formula & case & method & remark & ΔE$_{ads}$ for the molecularly adsorbed state (negative = stable) [eV] \\
\hline
bare (111) face of copper & triisobutylaluminium adsorbed, lateral cell area: 1.48 nm² & optB88-vdW//r2SCAN+rVV10 & not checked against measurements & -1.56 \\
clean TiN (100) facet & RuO4 adsorbed on a full inhibitor layer of acetic acid (bound by AcOH → C2H3O2* + ½ H2; 5.6 per nm²), less one molecule per cell,, lateral cell area: 1.78 nm² & r2SCAN+rVV10 & not checked against measurements; its electronic state is in doubt & -5.23 \\
bare (110) face of tungsten & tetrakis(dimethylamido)hafnium adsorbed on a full inhibitor layer of 1-hexene (bound by BuCHCH2 → C6H11* + ½ H2; 3.4 per nm²), lateral cell area: 1.48 nm² & rev-vdW-DF2//r2SCAN+rVV10 & not checked against measurements & -0.78 \\
bare amorphous Al$_2$O$_3$ surface & tetrakis(dimethylamido)hafnium adsorbed on a full inhibitor layer of aniline (bound by aniline → C6H6N* + H*; 2.7 per nm²), less one molecule per cell,, lateral cell area: 1.11 nm² & r2SCAN+rVV10 & not checked against measurements; one patch of a glass that a learned potential made & -1.29 \\
AlN(0001), with NH2 on three in four of the top Al atoms and NH3 on the rest, carrying the product of N-H* + MoO2(acac)2 → N-MoO(OH)(acac)2* & H2 adsorbed, lateral cell area: 1.00 nm² & optB88-vdW//r2SCAN+rVV10 & not checked against measurements; the polar slab has an unscreened field; the precursor's own reaction is doubtful; the reference surface relaxed to a lower form & -0.17 \\
Si-CH$_3$-terminated amorphous SiO$_2$ (4.1 groups per nm²) & bis(ethylbenzene)molybdenum adsorbed, lateral cell area: 1.45 nm² & rev-vdW-DF2//r2SCAN+rVV10 & not checked against measurements; one patch of a glass that a learned potential made; the slab may have a lower form & -0.64 \\
non-crystalline RuO$_2$ skin on Ru(0001) carrying 3.8 OH groups per nm² (native oxide of ruthenium, modelled) & tetrakis(ethylmethylamido)hafnium adsorbed, lateral cell area: 1.57 nm² & optB88-vdW//r2SCAN+rVV10 & not checked against measurements; a lower, reacted state exists; includes a change of the surface's moments; includes a rearrangement of the surface; its electronic state is in doubt; one patch of a glass that a learned potential made & -2.51 \\
bare (110) face of molybdenum & Mo(CO)6 adsorbed on a full inhibitor layer of 3-hexyne (bound by hexyne → C6H9* + ½ H2; 3.3 per nm²), lateral cell area: 1.54 nm² & optB88-vdW//r2SCAN+rVV10 & not checked against measurements & -0.58 \\
amorphous Si3N4 with 4.3 NH2 and 4.3 NH per nm² & tetrakis(dimethylamido)hafnium adsorbed on a full inhibitor layer of pinacolborane (bound by HBpin + H* → BC6H12O2* + H2; 1.7 per nm²), 1.16 nm² cell & rev-vdW-DF2//r2SCAN+rVV10 & not checked against measurements; one patch of a glass that a learned potential made; the slab has a lower form & -0.75 \\
OH-terminated amorphous HfO$_2$ (6.7 OH nm⁻²) & SiH3Cl adsorbed, lateral cell area: 1.19 nm² & rev-vdW-DF2//r2SCAN+rVV10 & not checked against measurements; one patch of a glass that a learned potential made & -0.51 \\
NiSi(010) without adsorbates, in the Pnma convention that takes b as the shortest axis & bis(ethylcyclopentadienyl)ruthenium adsorbed on a full inhibitor layer of aniline (bound by aniline → C6H6N* + H*; 2.7 per nm²), less one molecule per cell,, lateral cell area: 1.13 nm² & optB88-vdW//r2SCAN+rVV10 & not checked against measurements; crowded by its periodic images; the slab has a lower form & -1.49 \\
amorphous MoO$_3$, OH coverage 4.1 nm⁻² (native MoOx model) & tetrakis(dimethylamido)hafnium adsorbed on a full inhibitor layer of butanethiol (bound by BuSH + OH* → C4H9S* + H2O; 4.1 per nm²), lateral cell area: 1.46 nm² & HSE06-D3(BJ)//r2SCAN+rVV10 & not checked against measurements; one patch of a glass that a learned potential made & -0.89 \\
W native oxide, modeled as a-WO$_3$ with 4.1 OH/nm² & MoCl5 adsorbed on a full inhibitor layer of ethanol (bound by EtOH + OH* → C2H5O* + H2O; 3.4 per nm²), less one molecule per cell,, lateral cell area: 1.46 nm² & r2SCAN+rVV10 & not checked against measurements; one patch of a glass that a learned potential made & -1.06 \\
bare NiAl(110) & bis(ethylcyclopentadienyl)ruthenium adsorbed, 0.92 nm² cell & optB88-vdW//r2SCAN+rVV10 & not checked against measurements; crowded by its periodic images & -1.09 \\
bare (10$\bar{1}$0) face of ruthenium & HfCl4 adsorbed on a full inhibitor layer of aniline (bound by aniline → C6H6N* + ½ H2; 3.3 per nm²), less one molecule per cell,, lateral cell area: 0.92 nm² & rev-vdW-DF2//r2SCAN+rVV10 & not checked against measurements; its electronic state is in doubt; r2SCAN+rVV10's magnetism here may be an artefact & -1.43 \\
hydroxylated monoclinic ZrO$_2$($\bar{1}$11) with 4.5 bridging OH nm⁻² & bis(acetylacetonato)dicarbonylruthenium adsorbed, lateral cell area: 1.33 nm² & HSE06-D3(BJ)//r2SCAN+rVV10 & not checked against measurements; crowded by its periodic images; includes a rearrangement of the surface; the adsorbed molecule has a nearly broken bond & -2.32 \\
Si(100)-(2×1), with one Cl on each dimer atom & bis(cyclopentadienyl)ruthenium adsorbed, 1.18 nm² cell & HSE06-D3(BJ)//r2SCAN+rVV10 & not checked against measurements & -0.57 \\
4H-SiC(0001), with one H on each top Si atom & tricarbonyl(trimethylenemethane)ruthenium adsorbed, 0.98 nm² cell & optB88-vdW//r2SCAN+rVV10 & not checked against measurements; on the hexagonally stacked one of this polytype's two terraces & -0.46 \\
wurtzite CoO(0001) with 5.7 bridging OH per nm² (a model of cobalt's native oxide), carrying the product of Ru(EtCp)2 → C14H17Ru* + H* (by C-H scission, and then H2O leaves to the gas, taking the surface's OH with it) & H2 adsorbed, lateral cell area: 1.40 nm² & r2SCAN+rVV10 & not checked against measurements; the precursor's own reaction is doubtful & -0.11 \\
clean distorted cubic-phase TaN(100) & MoCl5 adsorbed on a full inhibitor layer of (dimethylamino)trimethylsilane (bound by SiMe3(NMe2) → SiC5H14N* + ½ H2; 1.9 per nm²), less one molecule per cell,, lateral cell area: 1.54 nm² & rev-vdW-DF2//r2SCAN+rVV10 & not checked against measurements; its electronic state is in doubt; the ideal slab's distortion is peculiar to this cell & -6.98 \\
Si$_{0.5}$Ge$_{0.5}$(100) surface in which each Si–Ge dimer has OH on Si and H on Ge, with the OH alternating between the two sides of the row & bis(ethylcyclopentadienyl)ruthenium adsorbed, lateral cell area: 1.22 nm² & r2SCAN+rVV10 & not checked against measurements; one random arrangement of the alloy & -0.99 \\